PBEsol on r2SCAN+rVV10 geometries gives an isolated slab with 6 metal-atom layers built from bulk P42/nmc ZrO2 in the (110) orientation (indexed on a 3.6 × 3.6 × 5.2 Å cell, with 1 NH3 taken up on each face per 26 Å² cell) (remark: not checked against measurements) an energy of the crystal that it was cut from relative to the bulk monoclinic (P21/c) phase of 78.7 meV per cation. r2SCAN gives cubic Al (Fm-3m, #225) (in biaxial tension in (111), equal strains in the plane, free along its normal) a distance between the Al-Al neighbours that the load stretches most (at 0% biaxial strain) of 2.820 Å, a distance between the Al-Al neighbours that the load stretches most (at 0.8% biaxial strain) of 2.843 Å, a distance between the Al-Al neighbours that the load stretches most (at 2% biaxial strain) of 2.876 Å, a distance between the Al-Al neighbours that the load stretches most (at 4% biaxial strain) of 2.933 Å, a distance between the Al-Al neighbours that the load stretches most (at 6% biaxial strain) of 2.989 Å and a distance between the Al-Al neighbours that the load stretches most (at 8% biaxial strain) of 3.046 Å. r2SCAN-D4//ωB97X-D3(BJ) gives the gas-phase electron-impact dissociative ionization e + SiH4 → SiH3⁺ + H + 2e (remark: not checked against measurements) a thermochemical threshold energy at 0 K of 12.05 eV. PBE0-D3(BJ) gives gaseous Mg(acac)2(OH2) (acac: acetylacetonato) a dipole moment of 2.08 D, a HOMO energy of -6.28 eV, a theoretical HOMO-LUMO gap of 5.38 eV, a zero-point energy of 659.2 kJ/mol, a standard entropy at 298 K of 619 J/(mol K) and a harmonic wavenumber of the strongest infrared band of 1661 cm-1.